Simulation summary

Re at the (11-21)[1-100] symmetric tilt grain boundary in hcp Ru, one solute atom per 0.84 nm²
functional: DFT-r2SCAN
remark: this method missed its lab check
solute binding energy at the most stable site relative to a substitutional site in bulk Ru, negative if bound: -0.03 eV